Crystal & Theory & Remark & ΔE of reaction with adsorbates at infinite separation [eV] \\
\hline
reaction IrO(Cp)* → IrO* + (Cp)* on Ir(100) & RPBE//rev-vdW-DF2 & this method puts whole depositions too far uphill; an adsorbate's ring lies on the surface, and has nearly left its metal & -1.43 \\